FeInCrF6 in C2 was studied in r2SCAN+U, where its electron mass (at 2° from c) equals 2.1 m_e, its electron mass (along b) equals 2.6 m_e and its electron mass (at 2° from the normal to the bc plane) equals 2.7 m_e.